Computed values

At the transition-state theory on ωB97M-V//r²SCAN+rVV10 level, the reaction O-H* + Ru(EtCp)2 → O-Ru(EtCp)* + EtCpH (Ru(EtCp)2 = bis(ethylcyclopentadienyl)ruthenium) at a full inhibitor layer of 1,2,4-triazole (bound by triazole + OH* → C2H2N3* + H2O; 3.4 per nm²), less one molecule per cell, on amorphous SiO2 with 4.1 OH/nm² (1.45 nm² slab cell, gas phase at 10 Pa) (remark: not checked against measurements; one patch of a glass that a learned potential made; the slab has a lower form; with estimated vibrations) shows a log10 of the site-normalised net rate (s⁻¹) at 150 °C, parallel reactions not considered of -21.3, a log10 of the site-normalised net rate (s⁻¹) at 250 °C, parallel reactions not considered of -17.9 and a log10 of the site-normalised net rate (s⁻¹) at 350 °C, parallel reactions not considered of -15.5. According to transition-state theory on rev-vdW-DF2//r²SCAN+rVV10, the reaction Ru(chd)(CO)3 → C9H7O3Ru* + H* (by C-H scission; Ru(chd)(CO)3 = tricarbonyl(1,3-cyclohexadiene)ruthenium) at a full inhibitor layer of trimethoxy(propyl)silane (bound by Si(nPr)(OMe)3 → SiC6H15O3* + ½ H2; 1.9 per nm²) on bare ruthenium(0001) (1.57 nm² slab cell, gas phase at 10 Pa) (remark: not checked against measurements; an unconfirmed saddle; no path to this product was searched; the inhibitors move aside, over an unknown barrier; with estimated vibrations) has a log10 of the site-normalised net rate (s⁻¹) at 150 °C, parallel reactions not considered of -16.3, a log10 of the site-normalised net rate (s⁻¹) at 250 °C, parallel reactions not considered of -14.0 and a log10 of the site-normalised net rate (s⁻¹) at 350 °C, parallel reactions not considered of -12.3. According to transition-state theory on rev-vdW-DF2//r²SCAN+rVV10, the reaction N-H* + HfCp(NMe2)3 → N-Hf(C5H5)(NMe2)2* + HNMe2 (HfCp(NMe2)3 = (cyclopentadienyl)tris(dimethylamido)hafnium) at a full inhibitor layer of 1,2,4-triazole (bound by triazole + NH2* → C2H2N3* + NH3; 3.4 per nm²), less one molecule per cell, on amorphous Si3N4 with 4.3 NH2 and 4.3 NH per nm² (1.16 nm² cell, gas at 10 Pa) (remark: not checked against measurements; a lower path may exist; an unconfirmed saddle; its edge-sharing tetrahedra may be unusually reactive; one patch of a glass that a learned potential made; the slab has a lower form; with estimated vibrations) has a log10 of the site-normalised net rate (s⁻¹) at 150 °C, parallel reactions not considered of -13.4, a log10 of the site-normalised net rate (s⁻¹) at 250 °C, parallel reactions not considered of -11.9 and a log10 of the site-normalised net rate (s⁻¹) at 350 °C, parallel reactions not considered of -10.9.